Q: What does r²SCAN give for Ni at the Σ5 (001) twist grain boundary in bcc Mo (one solute atom per 0.99 nm²) (remark: not checked against measurements)?
A: The free-surface segregation energy, ΔE_seg^FS, relative to substitutional solute in bulk Mo, with the solute where cleavage leaves it (negative = segregation favored) is -1.27 eV.